Simulation summary

* Mg2ScZn (F-43m, no. 216), neutral magnesium vacancy defect (next to 4 Mg and 4 Zn), supercell of 32 atoms: HSE06 DOS within ~0.4 eV of E_F 0.342 states/eV per atom